{"formula": "Ca2Sc2Si2O", "sg": "I4/mmm", "case": "p-type carriers", "xc": "HSE06 + spin-orbit coupling", "S at carrier concentration 1e+18 cm⁻³ and T = 900 K [μV K⁻¹]": 17, "S at carrier concentration 1e+19 cm⁻³ and T = 900 K [μV K⁻¹]": 19, "S at carrier concentration 1e+20 cm⁻³ and T = 900 K [μV K⁻¹]": 40, "S at carrier concentration 1e+21 cm⁻³ and T = 900 K [μV K⁻¹]": 54}